IrMnSrP2 [I-4m2], (100) surface, 7.9 Å film by DFT-PBEsol → average DOS within approximately ±0.2 eV of the Fermi level 0.557 states/eV per atom, spin polarization near the Fermi level -45.79 %, maximum site-projected spin moment 2.538 Bohr magnetons
Ga3NbTi4 [I4/mmm], (100) surface, 10.9 Å film by optB88-vdW → average DOS within approximately ±0.2 eV of the Fermi level 0.890 states/eV per atom
AuAgBa2As2 [P-6m2] by r2SCAN+SOC → average DOS within approximately ±0.2 eV of the Fermi level 0.020 states/eV per atom
NiPt5 [P-62m], (10-10) surface, 4.1 Å film by DFT-r2SCAN → average DOS within approximately ±0.2 eV of the Fermi level 1.060 states/eV per atom, spin polarization near the Fermi level -44.78 %, maximum site-projected spin moment 1.181 Bohr magnetons